Computed values

1. reaction Rh(acac)3* → Rh(CH3C(O)CHC(CH2)O)(acac)2* + H* on Rh(111) precovered with 5.1 H per nm², 1.57 nm² cell, acac: acetylacetonate: RPBE//rev-vdW-DF2 energy of the transition state less that on the clean surface, both relative to the gas 0.23 eV